First-principles data

Within LDA, WSn3S3Se5 (space group P3m1, #156) (remark: doubtful: it includes the strain energy of another functional's geometry) is found to have a heat of formation of -0.32 eV atom⁻¹.